Simulation summary

gaseous TiCl3(OH), name: trichloro(hydroxo)titanium / binary-encounter-Bethe (BEB) theory on G0W0 levels//ωB97X-D3(BJ) (remark: not checked against measurements) / total electron-impact ionization cross section at 12 eV: 0.0529 Å² / total electron-impact ionization cross section at 15 eV: 1.91 Å² / total electron-impact ionization cross section at 20 eV: 5.66 Å² / total electron-impact ionization cross section at 30 eV: 10.6 Å² / total electron-impact ionization cross section at 50 eV: 14.5 Å² / total electron-impact ionization cross section at 70 eV: 15.4 Å²
gaseous SiH3(SH), name: (sulfanyl)silane / binary-encounter-Bethe (BEB) theory on G0W0 levels//ωB97X-D3(BJ) (remark: not checked against measurements) / total electron-impact ionization cross section at 12 eV: 0.337 Å² / total electron-impact ionization cross section at 15 eV: 1.57 Å² / total electron-impact ionization cross section at 20 eV: 3.89 Å² / total electron-impact ionization cross section at 30 eV: 6.86 Å² / total electron-impact ionization cross section at 50 eV: 8.70 Å² / total electron-impact ionization cross section at 70 eV: 8.75 Å²